compound  symmetry  system  functional  remark  result
triclinic Co5Ni2Al7  P-1, no. 2  -  HSEsol  -  density of states within about 0.4 eV of the Fermi level 0.249 states/eV per atom; spin polarisation near the Fermi level 10.42 %; largest spin moment on one atom 1.147 μB
Tm  -  (001) film, approximately 8 Å thick, with La on the outermost Tm sites  PBEsol+U  doubtful  density of states within about 0.2 eV of the Fermi level 2.422 states/eV per atom; spin polarisation near the Fermi level -9.81 %
tetragonal TiAuAl(110) surface  I4mm, no. 107  4.1 Å thick  AM05  doubtful: it includes the strain energy of another functional's geometry  surface energy 1.73 J/m²
rhombohedral KNaSn2Cl6  R3, no. 146  neutral Sn monovacancy (V_Sn) (6-fold site), 40-site supercell  RS-DDH  doubtful  calculated widest gap near the Fermi level 2.361 eV
tetragonal MgSeO4(100) surface  I-4, no. 82  8.1 Å thick  MACE-MPA-0 (machine-learned potential)  -  surface energy 0.29 J/m²
monoclinic TaNb2Se6H3  Cm, no. 8  -  r²SCAN+rVV10  doubtful  electron effective mass 0.62 electron masses
Lu2Pt  Pnma  -  N12  -  density of states within about 0.4 eV of the Fermi level 0.855 states/eV per atom
hexagonal KTl  P63/mmc, no. 194  Au at the Tl position (Au_Tl) (site 1 of 2), 1 out of 16  r2SCAN  -  lattice constant a 5.358 Å; lattice constant c 12.46 Å; mean distance from the doped site to its 3 nearest neighbours 3.025 Å; change in volume per atom -0.579 %